compound & space group & case & method & remark & result \\
\hline
Nb2CoIrCu8 & P-4m2 & on the lattice of Nb2CoIrNi8 & r²SCAN & - & calculated band gap 0.00 eV \\
ordered Cu2CdGeSe0.5S0.5Te3 & #8 & +1.5% biaxial strain in the (001) plane & GGA-PBEsol & - & volume 26.5 Å³/atom \\
Be3Zn3Se4Te2 & #156 & - & TM & doubtful: it includes the strain energy of another functional's geometry & formation energy -0.48 eV/atom \\
AgGe2Te3 & C2/m & C2/m order & MACE-MPA-0 (machine-learned potential) & - & formation energy -0.09 eV/atom \\